{"compound": "carbon interstitial (C_i) in the vicinity of the SiO2–4H-SiC(1-100) interface", "system": "0.6 Å into the amorphous SiO2 from interface 2, bonded to 1 O + 1 Si at charge +2, bonded to 3 Si at charge -2, Fermi level at the VBM of 4H-SiC, against graphite", "method": "HSE06 hybrid DFT", "remark": "one site in one model; includes a wider rearrangement of the stack; not checked against measurements", "formation energy for a defect charge of -1 [eV]": 7.25}